First-principles data

PBE0-D3(BJ)//ωB97X-D3(BJ) predicts that the gas-phase dissociative electron attachment e⁻ + GeCl2(NEtMe) → GeCl2 + NEtMe⁻ (remark: not checked against measurements) has a thermochemical threshold E_th(0 K) of 0.74 eV. PBE0-D3(BJ)//ωB97X-D3(BJ) predicts that the gas-phase dissociative ionization e⁻ + SiF4(py) → SiF4⁺ + pyridine + 2 e⁻ (py: pyridine) (remark: not checked against measurements) has a thermochemical threshold E_th(0 K) of 15.35 eV. r2SCAN-D4//ωB97X-D3(BJ) predicts that the gas-phase dissociative ionization e⁻ + Hguan → CH3CHNHC(N(CH3)2)NCH(CH3)2⁺ + CH3 + 2 e⁻ (parent molecule: N,N'-diisopropyl-N'',N''-dimethylguanidine) has a thermochemical threshold E_th(0 K) of 8.71 eV. ωB97M-V//ωB97X-D3(BJ) predicts that the As(SH)⁻ + SH channel of dissociative attachment to As(SH)2 in the gas phase (remark: not checked against measurements) has a thermochemical threshold E_th(0 K) of 1.22 eV. ωB97M-V//ωB97X-D3(BJ) gives the gas-phase dissociative ionization e⁻ + FeMe2 → FeMe + CH3⁺ + 2 e⁻ (remark: not checked against measurements) a thermochemical threshold E_th(0 K) of 12.24 eV. CCSD(T)//ωB97X-D3(BJ) predicts that the gas-phase dissociative ionization e⁻ + RuCl2(CO) → RuCl2 + CO⁺ + 2 e⁻ (remark: not checked against measurements) has a thermochemical threshold E_th(0 K) of 15.19 eV. ωB97M-V//ωB97X-D3(BJ) predicts that the gas-phase dissociative ionization e⁻ + n-C3F7OCH3 → C2F5 + CH3OCF2⁺ + 2 e⁻ (parent molecule: heptafluoropropyl methyl ether) has a thermochemical threshold E_th(0 K) of 11.09 eV. PBE0-D3(BJ)//ωB97X-D3(BJ) predicts that the gas-phase electron-impact dissociative ionization e + CF3CH2CF3 → CF3CH2CF2⁺ + F + 2e (parent molecule: 1,1,1,3,3,3-hexafluoropropane) has a thermochemical threshold E_th(0 K) of 13.48 eV. B2GP-PLYP-D3(BJ)//ωB97X-D3(BJ) predicts that the Sb(OH)2⁻ + OH channel of dissociative attachment to Sb(OH)3 in the gas phase (remark: not checked against measurements) has a thermochemical threshold E_th(0 K) of 2.82 eV. r2SCAN-D4//ωB97X-D3(BJ) gives electron-impact dissociative attachment of InHFCl gas forming InFCl and H⁻ (remark: not checked against measurements) a thermochemical threshold E_th(0 K) of 2.08 eV. CCSD(T)//ωB97X-D3(BJ) gives loss of a neutral Co atom on electron ionization of gaseous Co(C2H4) to leave C2H4⁺ and 2 free electrons (remark: not checked against measurements; a ground state's spin is unsure) a thermochemical threshold E_th(0 K) of 11.47 eV. B2GP-PLYP-D3(BJ)//ωB97X-D3(BJ) gives dissociative electron attachment to gas-phase NiFCl yielding NiCl⁻ + F (remark: not checked against measurements; a ground state's spin is unsure) a thermochemical threshold E_th(0 K) of 3.55 eV.